Relaxed structures from a DFT study of interstitial O near the interface of SiO2 on Si(110)

They can include metastable forms and reference structures, such as a clean host or a free molecule. Learned potentials proposed many of the starting structures, and made any amorphous part.

A periodic cell (H6O74Si152, charge -2), relaxed in r2SCAN:
232
Lattice="10.8886 0 0 0 11.5491 0 -0.1241 0.8352 31.0585" pbc="T T T"
Si 1.518 4.093 0.52
Si 1.509 0.319 0.604
Si 7.931 2.154 0.622
Si 7.964 6.084 0.618
Si 1.437 7.9 0.646
Si 2.862 6.043 0.673
Si 2.728 9.869 0.691
Si 6.629 0.206 0.826
Si 2.912 2.204 0.761
Si 6.679 4.132 0.835
Si 6.687 8.033 0.843
Si 8.073 9.925 0.788
Si 9.504 2.198 2.429
Si 0.031 4.114 2.425
Si 9.519 6.04 2.435
Si 0.017 0.296 2.483
Si -0.003 7.958 2.527
Si 9.541 9.907 2.607
Si 4.068 6.04 2.691
Si 3.994 9.883 2.682
Si 5.348 0.249 2.757
Si 4.055 2.209 2.783
Si 5.406 4.121 2.77
Si 5.385 7.993 2.765
Si 8.186 2.195 4.445
Si 8.19 6.042 4.448
Si 1.293 0.28 4.5
Si 1.286 4.127 4.468
Si 1.296 7.964 4.508
Si 8.182 9.899 4.547
Si 6.816 0.27 4.57
Si 2.637 2.206 4.611
Si 6.835 4.121 4.589
Si 2.655 6.044 4.55
Si 6.827 7.97 4.591
Si 2.638 9.896 4.57
Si 9.498 2.196 6.415
Si 10.849 4.127 6.422
Si 9.494 6.051 6.422
Si 10.856 7.969 6.447
Si 5.424 0.276 6.473
Si 10.856 0.274 6.45
Si 4.053 2.203 6.489
Si 5.432 4.122 6.482
Si 4.055 6.042 6.456
Si 5.425 7.969 6.487
Si 4.053 9.897 6.464
Si 9.503 9.897 6.483
Si 1.34 0.272 8.378
Si 6.769 0.274 8.4
Si 2.699 2.201 8.406
Si 8.135 2.199 8.351
Si 1.332 4.125 8.355
Si 6.772 4.122 8.406
Si 2.704 6.047 8.383
Si 8.129 6.051 8.358
Si 1.34 7.97 8.361
Si 6.765 7.973 8.42
Si 2.705 9.895 8.399
Si 8.13 9.897 8.398
Si 4.048 2.2 10.332
Si 9.499 2.196 10.277
Si -0.032 4.129 10.283
Si 5.415 4.124 10.329
Si 4.053 6.049 10.317
Si 9.495 6.053 10.282
Si -0.017 7.97 10.283
Si 4.052 9.897 10.341
Si 9.503 9.891 10.31
Si -0.028 11.818 10.305
Si 5.412 11.823 10.323
Si 5.417 7.975 10.354
Si 2.669 2.197 12.24
Si 8.138 2.196 12.205
Si 1.323 4.135 12.218
Si 6.782 4.128 12.242
Si 2.691 6.058 12.233
Si 8.146 6.054 12.222
Si 1.325 7.979 12.217
Si 8.154 9.897 12.243
Si 1.319 11.812 12.247
Si 6.782 11.811 12.234
Si 6.78 7.983 12.284
Si 2.693 9.898 12.271
Si 4.065 2.183 14.128
Si 9.517 2.195 14.11
Si -0.03 4.129 14.149
Si 9.498 6.072 14.146
Si 5.402 4.118 14.155
Si 4.068 6.073 14.151
Si -0.009 7.981 14.151
Si 5.41 7.996 14.22
Si 4.023 9.903 14.234
Si 9.492 9.882 14.181
Si -0.031 11.812 14.183
Si 5.411 11.82 14.151
Si 8.202 2.203 16.04
Si 1.462 4.111 15.981
Si 2.677 6.098 16.034
Si 8.086 6.06 16.034
Si 2.767 2.162 16.073
Si 6.781 4.11 16.055
Si 1.216 7.969 16.148
Si 8.099 9.895 16.092
Si 1.321 11.842 16.128
Si 6.79 11.84 16.053
Si 6.703 7.989 16.201
Si 2.639 9.869 16.179
Si 9.552 6.028 17.841
Si 9.65 2.337 17.938
Si 0.163 4.23 17.879
Si 4.131 2.181 18.013
Si 5.43 4.139 18.004
Si 3.974 6.005 17.993
Si 9.482 9.872 17.974
Si 5.457 11.784 17.994
Si -0.049 7.957 18.111
Si -0.063 11.792 18.068
Si 5.261 7.94 18.164
Si 3.965 9.974 18.172
O 8.573 2.786 19.112
O 8.623 5.545 19.144
H 3.21 2.183 19.189
O 0.961 4.392 19.326
O 8.548 10.044 19.34
O 6.458 11.691 19.3
O 6.371 4.186 19.364
O 3.064 5.968 19.357
O 0.839 11.57 19.428
O 6.081 7.66 19.584
O 3.134 10.316 19.559
Si 7.957 4.175 19.692
Si 7.455 10.819 20.23
Si 1.866 5.372 20.267
Si 1.758 10.626 20.391
O 1.115 9.222 20.779
O 1.037 6.547 20.948
H 9.878 7.971 20.96
Si 6.12 8.176 21.114
O 6.654 9.703 21.081
O 8.246 4.105 21.257
O 8.111 11.861 21.282
O 2.516 4.45 21.424
Si 0.368 7.947 21.482
O 1.961 11.473 21.743
O 4.649 8.206 21.799
O 7.025 7.207 22.061
O 4.965 3.96 22.349
O 3.128 2.073 22.416
Si 3.366 3.664 22.513
Si 8.717 4.568 22.71
Si 7.716 0.803 22.772
O 6.623 1.986 22.757
O 9.186 6.114 22.773
Si 2.106 0.946 22.982
O 0.436 7.981 23.062
O 9.96 3.684 23.213
Si 8.161 7.282 23.24
O 0.728 1.69 23.428
Si 6.093 3.379 23.366
Si 4.469 8.345 23.408
O 8.438 8.878 23.416
O 9.04 1.247 23.558
O 7.376 4.335 23.611
O 7.021 11.15 23.563
H 0.553 8.815 23.699
O 3.29 9.323 23.804
Si 10.221 2.265 23.949
O 2.955 4.067 24.044
O 4.153 6.858 24.005
O 5.869 8.884 24.045
Si 7.258 9.697 24.187
O 2.693 11.762 24.288
O 0.798 9.863 24.623
O 5.349 3.222 24.812
O 7.859 6.853 24.803
Si 2.303 10.225 24.767
Si 3.918 3.793 25.322
Si 3.637 6.682 25.528
O 10.125 2.529 25.561
O 2.037 6.895 25.645
O 7.618 9.925 25.753
O 10.286 7.132 25.948
O 9.041 4.872 26.12
O 4.064 5.216 26.088
Si 8.813 6.476 26.052
O 3.266 2.692 26.299
O 2.881 10.044 26.314
H 6.647 12.239 26.273
O 4.377 7.823 26.392
Si 9.467 3.437 26.72
Si 0.825 7.053 26.683
Si 6.776 10.87 26.772
O 5.342 10.222 27.023
Si 4.06 9.267 27.058
O 8.142 2.784 27.411
O 8.102 7.029 27.402
O 1.375 1.314 27.574
Si 2.651 2.287 27.715
O 0.89 5.788 27.691
O 1.051 8.307 27.669
O 10.483 3.595 27.98
O 7.497 10.89 28.227
O 9.876 12.033 28.355
O 2.179 3.63 28.501
O 9.704 9.424 28.489
O 3.737 1.488 28.623
Si 0.8 4.477 28.587
O 3.836 8.879 28.633
O 7.393 4.942 28.73
Si 0.553 12.123 28.742
Si 7.466 3.344 28.767
Si 7.413 6.544 28.764
Si 0.383 9.179 28.821
O 5.94 2.835 28.861
O 5.901 7.117 28.876
O 1.125 10.619 28.934
Si 8.948 10.803 28.869
Si 4.748 7.983 29.618
Si 4.806 2.053 29.687
O 8.312 2.896 30.094
O 8.294 6.99 30.071
O 0.681 1.337 30.174
O 0.551 4.852 30.151
O 0.489 8.501 30.292
O 3.767 6.977 30.438
O 5.52 0.884 30.549
O 8.862 10.874 30.484
O 5.505 8.986 30.641
H 3.548 10.707 30.61
O 4.017 3.034 30.708
H 5.589 5.022 30.769

A periodic cell (H6O74Si152), relaxed in r2SCAN:
232
Lattice="10.8886 0 0 0 11.5491 0 -0.1241 0.8352 31.0585" pbc="T T T"
Si 1.458 4.103 0.55
Si 1.507 0.358 0.598
Si 7.91 2.152 0.645
Si 7.931 6.114 0.64
Si 2.777 6.056 0.727
Si 1.397 7.946 0.67
Si 2.711 9.896 0.7
Si 2.889 2.251 0.801
Si 6.638 8.058 0.81
Si 8.017 9.969 0.781
Si 6.572 0.24 0.872
Si 6.672 4.144 0.851
Si 9.479 2.202 2.448
Si 10.872 4.126 2.446
Si 9.492 6.063 2.45
Si -0.002 0.307 2.475
Si 10.851 7.984 2.551
Si 9.502 9.927 2.599
Si 4.04 6.061 2.709
Si 3.966 9.904 2.697
Si 5.31 0.271 2.8
Si 4.036 2.238 2.815
Si 5.388 4.145 2.782
Si 5.358 8.017 2.752
Si 1.275 0.292 4.498
Si 8.164 2.205 4.46
Si 1.265 4.142 4.477
Si 8.171 6.06 4.459
Si 1.277 7.978 4.53
Si 8.163 9.914 4.55
Si 6.799 0.282 4.594
Si 2.612 2.221 4.631
Si 6.821 4.138 4.6
Si 2.635 6.057 4.571
Si 6.806 7.986 4.582
Si 2.616 9.908 4.585
Si 9.489 2.204 6.423
Si 10.836 4.136 6.431
Si 9.484 6.061 6.428
Si 5.411 0.284 6.493
Si 10.844 0.283 6.452
Si 4.044 2.212 6.5
Si 5.422 4.131 6.493
Si 4.047 6.051 6.467
Si 5.415 7.978 6.485
Si 10.845 7.977 6.475
Si 4.044 9.905 6.472
Si 9.495 9.905 6.482
Si 1.341 0.277 8.375
Si 6.77 0.277 8.411
Si 2.697 2.205 8.417
Si 8.133 2.201 8.36
Si 1.332 4.128 8.358
Si 6.774 4.126 8.412
Si 2.702 6.049 8.394
Si 8.128 6.055 8.361
Si 1.343 7.973 8.389
Si 6.766 7.977 8.414
Si 2.703 9.9 8.41
Si 8.129 9.9 8.397
Si 4.06 2.197 10.336
Si 9.508 2.194 10.279
Si -0.024 4.125 10.287
Si 5.423 4.122 10.337
Si 4.064 6.046 10.319
Si 9.505 6.052 10.277
Si -0.011 7.97 10.32
Si 5.423 7.973 10.349
Si 4.061 9.895 10.344
Si 9.514 9.892 10.302
Si -0.017 11.818 10.304
Si 5.42 11.821 10.335
Si 2.693 2.191 12.248
Si 8.156 2.187 12.209
Si 1.342 4.123 12.215
Si 6.8 4.117 12.246
Si 2.71 6.044 12.238
Si 8.158 6.047 12.208
Si 8.17 9.888 12.228
Si 1.342 11.809 12.24
Si 6.801 11.804 12.24
Si 1.35 7.969 12.259
Si 6.796 7.976 12.272
Si 2.712 9.893 12.279
Si 4.088 2.168 14.143
Si 9.538 2.18 14.112
Si -0.006 4.109 14.144
Si 9.524 6.048 14.12
Si 4.104 6.051 14.139
Si 5.433 4.098 14.166
Si 0.005 7.964 14.197
Si 5.434 7.981 14.209
Si 4.058 9.895 14.232
Si 9.523 9.878 14.154
Si -0.002 11.805 14.174
Si 5.443 11.809 14.161
Si 1.484 4.083 15.978
Si 2.744 6.041 16.038
Si 8.109 6.037 15.988
Si 8.11 9.883 16.032
Si 2.798 2.141 16.093
Si 8.237 2.185 16.05
Si 6.815 4.081 16.07
Si 1.338 11.83 16.125
Si 6.814 11.834 16.071
Si 1.344 7.948 16.158
Si 6.733 7.971 16.184
Si 2.701 9.889 16.193
Si 9.549 5.92 17.803
Si 0.216 4.164 17.893
Si 9.459 9.899 17.924
Si 4.163 2.16 18.035
Si 9.657 2.312 17.961
Si 5.492 4.096 18.029
Si 4.058 5.961 17.976
Si 10.749 7.927 18.014
Si 5.507 11.775 18.028
Si 5.31 7.919 18.147
Si -0.044 11.79 18.063
Si 4.02 9.964 18.188
O 8.605 5.526 19.102
H 3.261 2.169 19.227
O 8.623 2.765 19.17
O 1.045 4.305 19.332
O 3.14 5.91 19.34
O 8.516 9.926 19.281
O 6.512 11.685 19.337
O 6.403 4.133 19.414
O 0.868 11.572 19.417
O 6.139 7.627 19.563
O 3.153 10.279 19.571
Si 7.991 4.158 19.72
Si 1.961 5.292 20.248
Si 7.499 10.753 20.214
Si 0.333 7.885 20.314
Si 1.785 10.644 20.381
O 1.091 6.531 20.821
O 1.091 9.242 20.787
H 9.891 7.89 20.952
Si 6.128 8.144 21.086
O 6.679 9.665 21.088
O 8.302 11.719 21.23
O 8.366 4.206 21.264
O 2.581 4.476 21.492
O 4.633 8.176 21.724
O 1.954 11.467 21.754
O 6.983 7.171 22.078
O 5.077 3.898 22.283
O 3.183 2.059 22.407
O 6.808 1.957 22.485
Si 3.482 3.647 22.526
Si 7.881 0.771 22.669
Si 8.803 4.588 22.749
O 9.19 6.162 22.91
Si 2.159 0.949 22.983
Si 6.221 3.247 23.245
O 10.082 3.728 23.205
Si 8.046 7.242 23.309
Si 4.451 8.315 23.328
O 9.18 1.263 23.461
O 0.837 1.712 23.536
O 8.386 8.825 23.502
O 7.143 11.193 23.528
O 7.46 4.235 23.607
O 3.123 9.146 23.654
Si 10.296 2.307 23.96
O 4.308 6.825 23.964
O 5.761 9.048 23.956
O 3.19 4.037 24.079
Si 7.21 9.743 24.185
O 2.765 11.669 24.245
H 0.364 9.2 24.422
O 5.483 2.863 24.648
O 0.794 10.031 24.631
Si 2.405 10.15 24.705
O 7.625 6.796 24.83
Si 4.216 3.655 25.29
Si 4.132 6.479 25.532
O 1.601 7.025 25.484
O 10.076 2.568 25.552
O 7.499 9.95 25.761
O 4.794 5.053 25.926
O 2.594 6.072 25.98
O 10.012 7.311 25.963
O 9 4.914 26.138
Si 8.612 6.486 26.086
O 2.947 9.833 26.201
H 6.459 12.248 26.197
O 3.449 2.721 26.343
O 4.642 7.775 26.331
Si 9.413 3.458 26.731
Si 0.529 7.14 26.744
Si 6.689 10.93 26.786
Si 4.132 9.143 27.049
O 5.3 10.224 27.154
O 8.091 2.788 27.404
O 7.906 7.034 27.423
O 1.393 1.41 27.531
O 0.903 8.405 27.649
Si 2.666 2.393 27.706
O 0.584 5.886 27.73
O 10.438 3.589 27.983
O 7.484 11.077 28.183
O 9.886 12.145 28.341
O 2.146 3.792 28.355
O 9.636 9.551 28.521
Si 0.718 4.53 28.577
O 3.766 8.699 28.566
O 3.663 1.581 28.693
Si 0.57 12.221 28.713
Si 7.448 3.317 28.797
O 7.456 4.915 28.788
Si 7.341 6.507 28.829
Si 0.314 9.287 28.848
O 5.905 2.862 28.878
O 5.799 6.973 28.95
O 1.112 10.699 28.881
Si 8.914 10.957 28.873
Si 4.672 7.899 29.649
Si 4.761 2.126 29.738
O 0.722 1.416 30.148
O 8.281 2.829 30.112
O 8.246 7.029 30.082
O 0.529 4.849 30.154
O 0.447 8.598 30.302
O 3.677 6.948 30.489
O 8.797 11.031 30.48
O 5.447 0.945 30.601
O 5.45 8.956 30.598
H 3.526 10.696 30.614
O 3.982 3.139 30.733
H 5.584 5.036 30.785

A periodic cell (H6O74Si152), relaxed in r2SCAN:
232
Lattice="10.8886 0 0 0 11.5491 0 -0.1241 0.8352 31.0585" pbc="T T T"
Si 1.508 4.099 0.521
Si 1.504 0.325 0.603
Si 7.925 2.15 0.64
Si 7.948 6.091 0.628
Si 2.839 6.041 0.706
Si 1.414 7.904 0.677
Si 2.714 9.868 0.691
Si 2.903 2.212 0.767
Si 6.678 4.131 0.846
Si 6.655 8.038 0.803
Si 8.042 9.938 0.799
Si 6.611 0.219 0.873
Si 9.501 2.197 2.437
Si 0.015 4.117 2.421
Si 9.509 6.046 2.443
Si 0.01 0.294 2.483
Si -0.009 7.959 2.565
Si 9.532 9.904 2.606
Si 4.058 6.052 2.711
Si 5.377 8.003 2.747
Si 3.98 9.888 2.685
Si 5.322 0.26 2.786
Si 4.042 2.223 2.793
Si 5.396 4.131 2.777
Si 8.18 2.2 4.45
Si 1.29 0.284 4.499
Si 1.279 4.136 4.465
Si 8.184 6.049 4.452
Si 1.295 7.969 4.542
Si 8.178 9.905 4.548
Si 6.813 0.276 4.582
Si 2.626 2.215 4.618
Si 6.832 4.128 4.593
Si 2.65 6.049 4.57
Si 6.822 7.978 4.578
Si 2.633 9.901 4.579
Si 10.855 0.282 6.45
Si 9.499 2.203 6.416
Si 10.847 4.135 6.421
Si 9.494 6.059 6.424
Si 5.424 0.284 6.483
Si 4.056 2.211 6.49
Si 5.434 4.129 6.488
Si 4.06 6.049 6.465
Si 5.427 7.977 6.48
Si 10.853 7.976 6.478
Si 4.057 9.905 6.466
Si 9.505 9.905 6.484
Si 1.349 0.282 8.372
Si 6.778 0.283 8.405
Si 2.705 2.211 8.407
Si 8.141 2.207 8.354
Si 1.34 4.133 8.351
Si 6.782 4.131 8.409
Si 2.71 6.055 8.391
Si 8.136 6.06 8.358
Si 1.35 7.979 8.391
Si 6.774 7.982 8.412
Si 2.712 9.905 8.403
Si 8.136 9.906 8.397
Si -0.012 0.282 10.3
Si 5.424 0.284 10.328
Si 4.063 2.21 10.329
Si 9.514 2.207 10.274
Si -0.019 4.138 10.279
Si 5.427 4.134 10.332
Si 4.069 6.06 10.317
Si 9.51 6.064 10.277
Si -0.007 7.983 10.32
Si 5.428 7.986 10.346
Si 4.066 9.907 10.339
Si 9.518 9.905 10.305
Si 2.693 2.211 12.24
Si 8.157 2.207 12.202
Si 1.343 4.144 12.209
Si 6.802 4.138 12.242
Si 2.712 6.064 12.236
Si 8.16 6.067 12.208
Si 8.171 9.908 12.232
Si 1.344 11.828 12.236
Si 6.802 11.824 12.234
Si 1.35 7.988 12.26
Si 6.798 7.995 12.272
Si 2.712 9.912 12.273
Si 4.088 2.198 14.133
Si 9.539 2.206 14.104
Si -0.008 4.137 14.136
Si 4.101 6.081 14.141
Si 9.519 6.074 14.127
Si 5.432 4.127 14.16
Si 0 7.989 14.199
Si 5.435 8.008 14.21
Si 4.056 9.918 14.225
Si 9.518 9.904 14.165
Si -0.004 11.829 14.169
Si 5.438 11.836 14.152
Si 8.234 2.216 16.039
Si 1.478 4.121 15.972
Si 2.738 6.079 16.042
Si 8.1 6.071 15.998
Si 8.104 9.919 16.048
Si 2.792 2.179 16.077
Si 6.811 4.111 16.065
Si 1.344 11.864 16.112
Si 6.809 11.868 16.061
Si 1.328 7.982 16.165
Si 6.727 8.005 16.191
Si 2.695 9.915 16.183
Si 9.528 5.962 17.823
Si 9.654 2.348 17.946
Si 0.196 4.211 17.876
Si 9.456 9.97 17.941
Si 4.15 2.196 18.018
Si 5.484 4.127 18.02
Si 4.059 5.999 17.978
Si 10.722 7.978 18.023
Si -0.025 11.841 18.049
Si 5.491 11.811 18.008
Si 5.311 7.956 18.162
Si 4.017 9.994 18.169
O 8.609 5.541 19.136
H 3.249 2.207 19.213
O 8.612 2.787 19.154
O 1.021 4.362 19.321
O 3.139 5.94 19.346
O 8.561 10.073 19.325
O 6.474 11.726 19.329
O 6.388 4.153 19.411
O 0.881 11.635 19.412
O 6.133 7.685 19.582
O 3.155 10.316 19.552
Si 7.976 4.168 19.725
Si 1.926 5.36 20.225
Si 7.482 10.848 20.236
Si 0.317 7.96 20.318
Si 1.799 10.699 20.369
O 1.077 6.599 20.81
O 1.088 9.31 20.786
H 9.881 7.97 20.964
Si 6.144 8.204 21.111
O 6.713 9.719 21.094
O 8.31 4.165 21.281
O 8.183 11.88 21.265
O 2.519 4.525 21.485
O 2.012 11.533 21.729
O 4.666 8.264 21.766
O 7.013 7.215 22.077
O 5.015 4.012 22.366
O 3.179 2.128 22.491
Si 3.436 3.707 22.475
Si 7.772 0.831 22.746
O 6.674 2.016 22.688
Si 8.779 4.618 22.74
O 9.213 6.18 22.828
Si 2.132 0.98 22.992
O 10.028 3.736 23.226
Si 8.108 7.285 23.287
Si 6.163 3.383 23.353
Si 4.48 8.326 23.385
O 9.087 1.296 23.532
O 0.773 1.723 23.459
O 8.443 8.872 23.459
O 7.064 11.183 23.528
O 7.428 4.345 23.626
O 3.229 9.268 23.735
O 4.166 6.828 23.891
Si 10.254 2.312 23.968
O 5.846 8.95 24.028
O 3.038 4.052 24.112
Si 7.253 9.738 24.189
O 2.724 11.751 24.276
O 2.26 5.282 24.517
H 0.412 9.195 24.629
O 0.823 10.062 24.622
O 5.402 3.138 24.78
O 7.786 6.842 24.829
Si 2.428 10.222 24.768
Si 3.435 6.5 25.339
Si 4.071 3.722 25.467
O 10.136 2.55 25.57
O 1.927 7.172 25.616
O 7.624 9.993 25.741
O 10.223 7.171 25.923
O 9.034 4.877 26.123
O 4.165 5.18 26.099
Si 8.76 6.473 26.075
O 4.26 7.66 26.235
O 3.348 2.595 26.327
O 2.94 9.98 26.286
H 6.309 12.127 26.262
Si 9.459 3.443 26.741
Si 0.755 7.075 26.704
Si 6.679 10.811 26.792
Si 4.053 9.039 27.012
O 5.396 9.912 27.069
O 8.136 2.769 27.407
O 8.079 7.027 27.426
O 1.38 1.28 27.568
O 0.923 5.746 27.591
Si 2.66 2.238 27.746
O 0.901 8.296 27.734
O 10.479 3.603 27.992
O 7.447 11.001 28.202
O 9.858 12.068 28.338
O 2.191 3.619 28.451
O 9.604 9.47 28.533
Si 0.821 4.477 28.561
O 3.756 8.686 28.579
O 3.728 1.45 28.669
O 7.416 4.912 28.723
O 5.922 2.817 28.845
Si 7.456 3.314 28.777
Si 7.397 6.511 28.787
Si 0.53 12.125 28.751
O 5.874 7.041 28.885
Si 0.272 9.191 28.892
Si 8.885 10.881 28.876
O 1.063 10.608 28.95
Si 4.718 7.906 29.619
Si 4.803 2.05 29.715
O 8.289 2.859 30.104
O 0.598 4.895 30.111
O 8.286 6.971 30.079
O 0.682 1.355 30.166
O 0.389 8.527 30.361
O 3.769 6.924 30.492
O 8.8 10.983 30.483
O 5.517 0.894 30.584
O 5.478 8.965 30.586
H 3.532 10.685 30.607
O 4.004 3.05 30.706
H 5.599 5.009 30.77

A periodic cell (H6O74Si152, charge -1, net moment 1 μB), relaxed in r2SCAN:
232
Lattice="10.8886 0 0 0 11.5491 0 -0.1241 0.8352 31.0585" pbc="T T T"
Si 1.526 4.098 0.529
Si 1.506 0.318 0.612
Si 7.932 2.154 0.628
Si 7.966 6.082 0.619
Si 2.868 6.048 0.679
Si 1.439 7.899 0.665
Si 2.728 9.869 0.699
Si 6.635 0.204 0.838
Si 2.913 2.202 0.765
Si 6.68 4.132 0.841
Si 6.688 8.032 0.847
Si 8.075 9.92 0.801
Si 9.51 2.2 2.432
Si 0.037 4.117 2.432
Si 9.524 6.041 2.438
Si 0.021 0.298 2.493
Si 0.001 7.959 2.545
Si 9.547 9.908 2.617
Si 4.076 6.041 2.696
Si 3.999 9.884 2.687
Si 5.352 0.249 2.766
Si 4.059 2.208 2.787
Si 5.41 4.121 2.778
Si 5.389 7.993 2.771
Si 8.193 2.197 4.449
Si 1.302 0.283 4.505
Si 1.294 4.129 4.472
Si 8.197 6.044 4.451
Si 1.305 7.965 4.523
Si 6.824 0.273 4.577
Si 2.645 2.208 4.617
Si 6.843 4.123 4.594
Si 2.662 6.045 4.556
Si 6.835 7.972 4.594
Si 2.645 9.898 4.576
Si 8.189 9.902 4.554
Si 9.508 2.199 6.417
Si 10.858 4.13 6.425
Si 9.503 6.053 6.424
Si -0.024 0.277 6.453
Si 5.433 0.28 6.479
Si 4.065 2.207 6.493
Si 5.442 4.126 6.487
Si 4.066 6.045 6.459
Si -0.025 7.971 6.462
Si 5.435 7.972 6.49
Si 4.064 9.901 6.468
Si 9.514 9.9 6.488
Si 1.353 0.277 8.376
Si 6.782 0.279 8.404
Si 2.71 2.206 8.408
Si 8.146 2.203 8.352
Si 1.345 4.129 8.355
Si 6.786 4.127 8.409
Si 2.715 6.05 8.386
Si 8.142 6.055 8.361
Si 1.354 7.975 8.376
Si 6.779 7.977 8.421
Si 2.717 9.901 8.403
Si 8.142 9.901 8.402
Si -0.011 0.276 10.302
Si 5.426 0.279 10.327
Si 4.064 2.205 10.332
Si 9.514 2.202 10.274
Si -0.016 4.133 10.283
Si 5.428 4.13 10.331
Si 4.069 6.055 10.317
Si 9.511 6.059 10.283
Si -0.006 7.978 10.3
Si 4.067 9.902 10.342
Si 9.518 9.9 10.313
Si 5.43 7.98 10.353
Si 2.692 2.205 12.243
Si 8.151 2.202 12.199
Si 1.342 4.14 12.215
Si 6.797 4.134 12.243
Si 2.712 6.061 12.236
Si 8.157 6.062 12.217
Si 1.347 7.984 12.233
Si 8.167 9.904 12.243
Si 1.341 11.821 12.239
Si 6.797 11.818 12.237
Si 6.794 7.99 12.282
Si 2.712 9.906 12.275
Si 4.085 2.192 14.137
Si 9.53 2.201 14.1
Si -0.016 4.133 14.138
Si 9.512 6.072 14.14
Si 5.425 4.126 14.16
Si 4.091 6.079 14.151
Si -0.006 7.987 14.16
Si 5.434 8.003 14.222
Si 4.048 9.911 14.234
Si 9.509 9.897 14.18
Si -0.014 11.822 14.166
Si 5.434 11.827 14.159
Si 8.219 2.212 16.029
Si 1.464 4.117 15.973
Si 2.714 6.081 16.044
Si 8.102 6.071 16.025
Si 2.778 2.173 16.073
Si 6.798 4.114 16.067
Si 1.292 7.981 16.128
Si 8.115 9.908 16.087
Si 1.335 11.855 16.104
Si 6.805 11.856 16.069
Si 6.721 7.999 16.209
Si 2.679 9.902 16.189
Si 9.645 2.343 17.928
Si 0.191 4.204 17.888
Si 9.533 5.951 17.866
Si 10.68 7.978 17.94
Si 4.128 2.186 18.017
Si 5.444 4.126 18.013
Si 4.008 5.998 18.003
Si 9.465 9.978 18.005
Si 5.473 11.805 18.012
Si -0.019 11.849 18.053
Si 5.288 7.941 18.172
Si 4.001 9.984 18.189
O 8.571 2.761 19.111
H 3.22 2.195 19.201
O 8.595 5.51 19.153
O 1.01 4.346 19.316
O 6.456 11.738 19.332
O 6.361 4.145 19.39
O 3.09 5.947 19.356
O 8.548 10.112 19.363
O 0.923 11.679 19.386
O 6.125 7.658 19.576
O 3.16 10.322 19.57
Si 7.945 4.133 19.717
Si 1.865 5.38 20.254
Si 1.743 10.63 20.336
Si 7.439 10.856 20.268
O 0.99 9.228 20.481
O 0.979 6.597 20.759
H 9.81 7.941 20.769
Si 6.152 8.167 21.112
O 6.637 9.711 21.073
O 8.258 4.066 21.27
Si 0.292 7.987 21.346
O 8.094 11.876 21.335
O 2.462 4.522 21.481
O 4.676 8.155 21.787
O 1.891 11.372 21.757
O 7.079 7.214 22.043
O 3.001 2.066 22.341
O 4.899 3.919 22.354
Si 3.297 3.647 22.521
Si 8.695 4.556 22.729
Si 7.665 0.794 22.827
O 6.582 1.982 22.783
O 9.204 6.089 22.768
Si 2.033 0.912 22.949
O 0.361 8.142 22.889
Si 8.213 7.291 23.232
O 9.912 3.646 23.25
O 0.647 1.615 23.42
Si 6.048 3.381 23.375
Si 4.482 8.299 23.394
O 8.439 8.896 23.411
O 7.323 4.356 23.59
O 6.949 11.125 23.575
O 8.969 1.222 23.654
H 0.58 9.087 23.824
O 3.311 9.308 23.759
Si 10.174 2.232 23.99
O 4.131 6.828 24
O 5.872 8.832 24.047
O 2.905 4 24.065
Si 7.242 9.677 24.195
O 2.657 11.745 24.255
O 0.826 9.815 24.591
Si 2.351 10.2 24.731
O 5.322 3.228 24.826
O 7.896 6.859 24.791
Si 3.882 3.769 25.343
Si 3.62 6.673 25.531
O 10.138 2.512 25.596
O 2.027 6.923 25.64
O 7.615 9.91 25.754
O 10.293 7.128 25.968
O 9.046 4.862 26.116
O 4.015 5.202 26.092
Si 8.821 6.468 26.056
O 3.256 2.665 26.327
O 2.869 10.017 26.282
H 6.69 12.241 26.29
O 4.379 7.816 26.379
Si 9.467 3.434 26.741
Si 0.83 7.043 26.703
Si 6.779 10.864 26.774
Si 4.064 9.261 27.043
O 5.32 10.247 26.969
O 8.137 2.783 27.419
O 8.094 7.015 27.398
O 1.361 1.296 27.594
Si 2.64 2.263 27.745
O 0.923 5.766 27.687
O 1.053 8.295 27.695
O 10.475 3.602 28.003
O 7.48 10.843 28.238
O 9.858 12.01 28.359
O 2.173 3.607 28.531
O 9.698 9.401 28.501
O 3.728 1.463 28.649
Si 0.804 4.47 28.605
O 3.852 8.893 28.62
O 7.372 4.937 28.733
Si 7.454 3.339 28.774
Si 7.406 6.538 28.765
Si 0.376 9.164 28.846
Si 0.533 12.109 28.761
O 5.933 2.817 28.861
O 5.897 7.123 28.873
Si 8.935 10.777 28.879
O 1.112 10.607 28.95
Si 4.75 7.992 29.618
Si 4.805 2.039 29.7
O 8.305 2.896 30.099
O 8.291 6.983 30.07
O 0.656 1.325 30.191
O 0.555 4.866 30.162
O 0.48 8.493 30.318
O 3.759 6.995 30.433
O 8.857 10.86 30.492
O 5.526 0.875 30.563
O 5.508 8.991 30.644
H 3.547 10.703 30.617
O 4.022 3.027 30.719
H 5.586 5.024 30.779
